Simulation summary

At the r2SCAN+rVV10 level, Ir4AgCu [Amm2] (remark: doubtful: it includes the strain energy of another functional's geometry) shows an enthalpy of formation of 0.35 eV/atom.